Calculated properties

Formula  Symmetry  System  Method  Result
Ni₅O₄(AsO₄)₂(110) slab  C2/m  top layer O, then O  r²SCAN  local magnetic moment of the topmost Ni atoms 0.77 μ_B
Mn₃Co₄Ge(101) slab  I4/mmm  top layer half a layer of Ge, then Co  r²SCAN  local magnetic moment of the topmost Mn atoms 3.60 μ_B
BaMgMnF7  P21/c  (12-1) surface, ending in half a plane of F over half a plane of F and F  r2SCAN+U  local magnetic moment of the topmost Mn atoms 3.18 μ_B
Fe₃Pd₄(100) slab  C2/m  top layer Fe, then Pd  r²SCAN  local magnetic moment of the topmost Fe atoms 3.35 μ_B; local magnetic moment of the topmost Pd atoms 0.31 μ_B
ilmenite-type MnGeO₃(101̄1) slab  R3̄  top layer O, then Ge  r2SCAN+U  local magnetic moment of the topmost Mn atoms 4.05 μ_B
Ba₂LaCu₂TaO₈(103) slab  P4/mmm  top layer half a layer of O, then O  r²SCAN  local magnetic moment of the topmost Cu atoms 0.48 μ_B
Th2S3-type Ti2O3  Pnma  (101) surface, ending in O over O and Ti  r2SCAN+U  local magnetic moment of the topmost Ti atoms 0.66 μ_B
Cu₂In₂O₅(100) slab  Pna2₁  top layer half a layer of O, then Cu, In, half a layer of O, O, 2 O, In, Cu, Cu, In, 2 O, O, 2 O, In, Cu, Cu, In, 2 O and O  r²SCAN  local magnetic moment of the topmost Cu atoms 0.55 μ_B
CaMg₂Ni₉(0001) slab  R3̄m  top layer half a layer of Ni, then Mg  r²SCAN  local magnetic moment of the topmost Ni atoms 0.63 μ_B
Ag(AsF6)2  P-1  (2-10) surface, ending in 2 F (out of Ag(AsF6)2) over AgAs2F10 (out of Ag(AsF6)2) and Ag(AsF6)2  r2SCAN+rVV10  local magnetic moment of the topmost Ag atoms 0.56 μ_B
rutile VO₂(101) slab  -  top layer O, then V  r²SCAN  local magnetic moment of the topmost V atoms 0.41 μ_B
anapaite (Ca₂Fe(PO₄)₂·4H₂O)  -  (011) surface plane, top layer CaH, then 2 O  r2SCAN+U  local magnetic moment of the topmost Fe atoms 3.42 μ_B
CoNi₃(101̄4) slab  R3̄m  top layer CoNi₃, then CoNi₃  r²SCAN  local magnetic moment of the topmost Ni atoms 0.84 μ_B; local magnetic moment of the topmost Co atoms 2.03 μ_B
Fe₃Ge(111) slab  Fm3̄m  top layer half a layer of Ge, then Fe  r²SCAN  local magnetic moment of the topmost Fe atoms 3.02 μ_B
Ca₂Co₃O₈(011̄) slab  P1̄  top layer O, then O and CaCo  r2SCAN+U  local magnetic moment of the topmost Co atoms 0.88 μ_B
Co13Ir2  P-1  (212) surface, ending in Co13Ir2 over Co13Ir2  r²SCAN  local magnetic moment of the topmost Co atoms 2.05 μ_B; local magnetic moment of the topmost Ir atoms 0.77 μ_B